Calculated properties

| Crystal | Symmetry | System | Functional | Remark | Result |
|---|---|---|---|---|---|
| Ca7KSe16Sn4 | C2/m | - | HSEsol | - | ΔHf -1.3 eV per atom |
| CGa2NV4 (10-10) | P-3m1 | - | DFT (r2SCAN) | - | vacuum work function 4.1 eV |
| PbGe3Se4 | R3m | - | hybrid DFT (HSE06) | - | calculated E_gap 0.7 eV |
| CeIrZn2 (010) | Cmcm | - | DFT (r2SCAN) | on (010), with the saddle 0.35 eV below the gas | r2SCAN E_act for surface dissociation of N2 (gas-phase initial state) 0.00 eV |
| Cs2Mg2Te3 (001) | C2/m | - | the study of adsorption in HSE06+D4 (starting from r²SCAN+rVV10's structures) | - | energy of adsorption of CO from the D4-corrected HSE06 hybrid functional -0.21 eV |
| indium monosulfide | I4/mmm | interstitial hydrogen (H_i) | the study of a defect (r²SCAN, against HSE06's band edges) | - | defect formation enthalpy at mid-gap EF under the growth conditions most favourable to the defect 1.30 eV |
| As16Be8SiSn7 | I-4 | - | fully quasi-harmonic phonons in HSE06 (with r²SCAN's k-mesh correction) | - | αV/3 (300 K, full QHA, HSE06) 5.9 10⁻⁶/K |
| Cr4Al13Si4 | F-43m | - | DFT (r2SCAN) | - | largest atomic magnetic moment 0.55 Bohr magnetons; saturation magnetisation μ_0M_s 0.08 T; absolute DOS spin polarization at EF 24 %; E(lowest non-FM order) − E(FM) 25 meV per magnetic atom |
| N2Sr2Zn | I4/mmm | neutral nitrogen vacancy (V_N) | DFT (r2SCAN) | - | net magnetic moment of the vacancy supercell relative to the pristine supercell 0.00 Bohr magnetons |
| Zr3Si | P42/n | (101) surface | r²SCAN+rVV10 | - | surface energy per unit area 2.1 J m⁻² |
| Ba3Zn4 | Cmcm | - | DFT (r2SCAN) | - | shear modulus G 7 GPa; E 19 GPa |
| KNaS2 | P-62m | - | r²SCAN+rVV10 | - | volume per atom 26 Å³/atom |
| CaCo2Si3 (001) | I4/mmm | no spin | DFT (r2SCAN) | - | surface energy per unit area 1.5 J m⁻² |
| F8LiO40Ti8Tl7W8 (110) | Cm | - | DFT (r2SCAN) | - | surface energy per unit area 0.6 J m⁻² |
| ErFe2Si2 | I4/mmm | - | DFT (r2SCAN) | - | shear modulus G 72 GPa; E 182 GPa |
| Al6CoFe5 | P2/m | - | DFT (r2SCAN) | - | spin polarization P of the electric current (P < 0 for minority spin) 0.00 %; minimum plasma frequency over all directions 1.93 eV; largest principal plasma frequency 2.64 eV; resistivity scaling figure of merit ρ0 × λ 23.6 10⁻¹⁶ Ω m²; best-axis resistivity scaling figure of merit ρ0 × λ 18.0 10⁻¹⁶ Ω m²; resistivity times electron mean free path along the axis where the product is largest 29.0 10⁻¹⁶ Ω m² |
| Cd3ZnO4 | Pmn21 | (100) surface | DFT (r2SCAN) | - | surface energy per unit area 1.0 J m⁻² |
| La2Rh3Cu | R-3m | (10-14) surface | DFT (r2SCAN) | - | vacuum work function 3.0 eV |
| CrRh2Te4 | C2/m | - | DFT (r2SCAN) | - | ρ 7.80 g cm⁻³; ΔE vs. competing phases 12 meV/atom; cohesive energy 3.78 eV per atom; DOS at the Fermi level 0.33 per eV per atom |
| Ag8Te6Zr | R-3 | - | HSE06 with spin-orbit coupling | - | HSE06 band gap including spin–orbit coupling 0.22 eV; E_inv (HSE06, negative for inverted bands) 0.22 eV |
| petzite Ag3AuTe2 (310) | - | - | r²SCAN+rVV10 | perhaps lowered by a distortion | surface energy per unit area 0.6 J m⁻² |
| SnTi5 | Cmmm | - | DFT (r2SCAN) | - | ΔHf -0.2 eV per atom |
| Mn2Si | I4/mmm | - | DFT (r2SCAN) | - | ΔHf -0.2 eV per atom |
| Cu4MnTe4 | I-42m | - | r²SCAN+rVV10 | - | calculated E_gap 0.0 eV |